Calculated properties

compound	space group	functional	result
MnCo₅	P-62m	r²SCAN	absorption cross section per unit volume of a small sphere in water from 400 to 700 nm 13 μm²/μm³; absorption cross section per unit volume of a small sphere in water from 700 to 1350 nm 4.1 μm²/μm³
Rb₂K₃NpO₆	C2/m	r²SCAN	E_above_hull 11 meV/atom; energy of cohesion 4.31 eV atom⁻¹; mass per unit volume 4.46 g/cm³; E_form (SOC) -2.221 eV atom⁻¹
Ca₂Pt₄AuSi₃	P-4m2	r²SCAN	V/N 18 A^3/atom
Y₆NiTe₅	C2/m	r2SCAN+rVV10	solar absorptivity of the opaque material 66 %; luminous transmittance T_lum for a 10 nm thin film 58 %; width of the photon-energy range with hyperbolic dispersion 0.00 eV; average interband dielectric loss factor ε″ over the 800–2500 nm band 14